1. ScHfZnGa [P4mm]: r2SCAN magnitude of CQ(Hf) 356 MHz, highest Hf NQR frequency 76.3 MHz, electric field gradient (EFG) Vzz at zinc nuclei 2.61 ×10²¹ V/m², ηQ(Zn) 0.00, magnitude of CQ(Zn) 7.69 MHz, highest Zn NQR frequency 2.31 MHz
2. CsRb2Cd2Cl7 [I4/mmm]: r2SCAN+rVV10 magnitude of CQ(Rb) 5.74 MHz, highest Rb NQR frequency 2.87 MHz, electric field gradient (EFG) Vzz at cadmium nuclei -2.29 ×10²¹ V/m², ηQ(Cd) 0.00
3. ScCuIn5 [P4/mmm]: r2SCAN magnitude of CQ(Cu) 2.91 MHz, highest Cu NQR frequency 1.46 MHz
4. InGa4Al [C2/m]: r2SCAN magnitude of CQ(Al) 1.04 MHz, highest Al NQR frequency 0.276 MHz
5. Cr2Te2ICl [Pmm2]: r2SCAN+rVV10 magnitude of CQ(Cl) 17.4 MHz, highest Cl NQR frequency 9.54 MHz
6. NiRh4Pd [P4/mmm]: r2SCAN magnitude of CQ(Pd) 33.2 MHz, highest Pd NQR frequency 9.95 MHz
7. O3-potassium chromite: r2SCAN+U magnitude of CQ(Cr) 5.77 MHz, highest Cr NQR frequency 2.89 MHz, electric field gradient (EFG) Vzz at oxygen nuclei -2.41 ×10²¹ V/m², ηQ(O) 0.00, magnitude of CQ(O) 1.49 MHz, highest O NQR frequency 0.448 MHz
8. SrNi2Cu3 [Cmcm]: r2SCAN magnitude of CQ(Ni) 1.96 MHz, highest Ni NQR frequency 1.03 MHz
9. FeRhAs [P21/m]: r2SCAN magnitude of CQ(As) 44.2 MHz, highest As NQR frequency 22.4 MHz
10. Sr2BiZrO6 [P21/c]: r2SCAN magnitude of CQ(Bi) 36.5 MHz, highest Bi NQR frequency 5.61 MHz, electric field gradient (EFG) Vzz at zirconium nuclei 1.38 ×10²¹ V/m², ηQ(Zr) 0.49, magnitude of CQ(Zr) 5.89 MHz, highest Zr NQR frequency 1.69 MHz
11. ScPd5S [P4/mmm]: r2SCAN magnitude of CQ(S) 5.36 MHz, highest S NQR frequency 2.68 MHz
12. PdCu2Au2Zn2 [C2/m]: r2SCAN magnitude of CQ(Cu) 11.4 MHz, highest Cu NQR frequency 5.74 MHz, electric field gradient (EFG) Vzz at zinc nuclei 1.25 ×10²¹ V/m², ηQ(Zn) 0.88, magnitude of CQ(Zn) 3.68 MHz, highest Zn NQR frequency 0.993 MHz
13. RbLi2InBr6 [R-3]: r2SCAN+rVV10 magnitude of CQ(Li) 0.0054 MHz, highest Li NQR frequency 0.0027 MHz, electric field gradient (EFG) Vzz at indium nuclei 0.31 ×10²¹ V/m², ηQ(In) 0.00, magnitude of CQ(In) 5.78 MHz, highest In NQR frequency 0.964 MHz
14. KH4F5 [I41/a]: r2SCAN magnitude of CQ(H) 0.198 MHz, highest H NQR frequency 0.149 MHz
15. ScRu4B4 [I41/acd]: r2SCAN magnitude of CQ(Ru) 68.8 MHz, highest Ru NQR frequency 19.1 MHz, electric field gradient (EFG) Vzz at boron nuclei 0.46 ×10²¹ V/m², ηQ(B) 0.92, magnitude of CQ(B) 0.454 MHz, highest B NQR frequency 0.257 MHz
16. RbNa2MnBr6 [P1]: r2SCAN+U+rVV10 magnitude of CQ(Mn) 15.8 MHz, highest Mn NQR frequency 4.20 MHz
17. SrMg4In [Pmma]: r2SCAN magnitude of CQ(In) 123 MHz, highest In NQR frequency 20.5 MHz
18. CsCaAsI6 [P312]: r2SCAN+rVV10 magnitude of CQ(Ca) 0.439 MHz, highest Ca NQR frequency 0.094 MHz, electric field gradient (EFG) Vzz at arsenic nuclei 0.057 ×10²¹ V/m², ηQ(As) 0.00, magnitude of CQ(As) 0.431 MHz, highest As NQR frequency 0.216 MHz
19. Sr4As3 [I-43d]: r2SCAN+rVV10 magnitude of CQ(As) 28.4 MHz, highest As NQR frequency 14.2 MHz
20. CsRbAu2 [Amm2]: r2SCAN magnitude of CQ(Rb) 7.66 MHz, highest Rb NQR frequency 3.83 MHz
21. NaLiO [P4/nmm]: r2SCAN magnitude of CQ(Li) 0.053 MHz, highest Li NQR frequency 0.026 MHz, electric field gradient (EFG) Vzz at oxygen nuclei 0.73 ×10²¹ V/m², ηQ(O) 0.00, magnitude of CQ(O) 0.455 MHz, highest O NQR frequency 0.136 MHz
22. NbNi4As2 [P42/mnm]: r2SCAN magnitude of CQ(Ni) 13.7 MHz, highest Ni NQR frequency 7.37 MHz, electric field gradient (EFG) Vzz at arsenic nuclei -1.79 ×10²¹ V/m², ηQ(As) 0.47, magnitude of CQ(As) 13.5 MHz, highest As NQR frequency 6.98 MHz
23. Mg3Ni2PdIn3 [P-62m]: r2SCAN magnitude of CQ(Ni) 5.77 MHz, highest Ni NQR frequency 2.89 MHz, electric field gradient (EFG) Vzz at palladium nuclei 3.61 ×10²¹ V/m², ηQ(Pd) 0.00, magnitude of CQ(Pd) 57.6 MHz, highest Pd NQR frequency 17.3 MHz
24. La3Pd2Cu [P4/mmm]: r2SCAN magnitude of CQ(Cu) 8.07 MHz, highest Cu NQR frequency 4.03 MHz